## Ca₂Mn₂ScO₇ in P1, no. 1
r²SCAN+U results
remark: the magnetic order is undecided
net magnetic moment: 0.58 μB/atom

## SrYNiCoO₅ in P4mm, no. 99
r2SCAN results
net magnetic moment: 0.00 μB/atom

## PtSi₂B₂P₄ in P1, no. 1
PBE results
energy above competing phases: 85 meV/atom

## Na₃ScO₃ in Pm3̄m, no. 221
r2SCAN results
formation energy: -2.25 eV/atom